When Ge3Pb2 (#12) is calculated with DFT (PBEsol), the lowest optical phonon frequency at Γ (imaginary shown as negative) is 27.32 1/cm.

We ran DFT (PBEsol) on copper germanium sulfide (#44) (remark: without LO-TO splitting) and found that its maximum zone-center phonon frequency (no LO-TO splitting) is 386 1/cm.

We ran r²SCAN+SOC on TiNbPt6 (P4/mmm) and found that its atomic volume is 15 Å3/atom.

We ran TASK on F2O6P2Zr (#164) (+1% (0001) biaxial strain) and found that its theoretical electronic band gap is 5.6 eV.

We ran r2SCAN meta-GGA on TiSnO4 (I-4m2) and found that its unit-cell parameter a is 3.861 Å, its unit-cell edge length c is 10.21 Å, its ρ_calc is 5.032 g cm⁻³, its mean distance to the closest neighbouring atom is 1.989 Å, its shortest Sn–neighbor distance in the first coordination shell is 2.009 Å and its longest Sn bond length in the first coordination shell is 2.120 Å.

When PbV5 (#65) is calculated with HSE06 hybrid DFT, the atomic volume is 15 Å3/atom.

When AsBiLa3Sb (#15) (under 1 GPa) is calculated with HSE06 hybrid DFT, the theoretical electronic band gap is 0.0 eV.

We ran HSE06 hybrid DFT on Nb2W3Al (R-3m) (on the lattice of Nb2V3Al) and found that its electronic density of states near the Fermi level (within about 0.2 eV) is 0.322 states/eV per atom.

When PbFCl-type lanthanum fluoride selenide (#129) is calculated with DFT-LDA, the directional harmonic mean hole mass ⟨1/mh*⟩⁻¹ is 0.472 m_0.

When K2Te (P4/nmm) is calculated with HSE06 hybrid DFT, the theoretical electronic band gap is 2.6 eV.

We ran r²SCAN+D3(BJ)-ATM on AlInSe2SrTe2 (#30) and found that its theoretical electronic band gap is 1.5 eV.

When HfO8SiTi2 (#35) (under 1.5 GPa) is calculated with HSE06 hybrid DFT, the longest Ti bond length in the first coordination shell is 2.034 Å and the relative change in volume ΔV/V0 is -0.604 %.

We ran TASK on reidite (ZrSiO4) (I41/a) (+1.6% biaxial strain in the (001) plane) and found that its theoretical electronic band gap is 5.4 eV. Experiment gives unstrained ZrSiO4 (body-centred tetragonal, I41/amd) a band gap of 6.5 eV (approximate).

When BInIrNi2 (#123) is calculated with PBEsol+DMFT, the theoretical electronic band gap is 0.0 eV.

We ran SevenNet-0 (machine-learned potential) on Co2Ga2Sr (#139) and found that its atomic volume is 18 Å3/atom.

We ran DFT-LDA on Al5Rh3 (#187) and found that its formation energy is -0.6 eV atom⁻¹.